With r2SCAN+rVV10, we obtain for NbI3Cl (space group C2/m) a r2SCAN-BTE phonon thermal conductivity at room temperature, maximised over all directions of 3.25 W m⁻¹ K⁻¹.